* Pb₂ZnS₃ in Cmcm, #63, on the lattice of Pb2CdS3: TPSSh theoretical smallest direct gap 1.775 eV
* HfNbN₂ in P6₃/mmc, #194: PBEsol+DMFT largest lasting moment of a d shell in the paramagnet 0.046 μB, largest instantaneous moment of a d shell 1.577 μB, mass enhancement of the quasiparticles 1.031
* niobium diboride (NbB₂) in I4₁/amd, #141: PBEsol volume 9.1 Å³/atom
* Cs₂K₂ZnBi₂ in R-3m, #166: PBEsol bulk modulus 11 GPa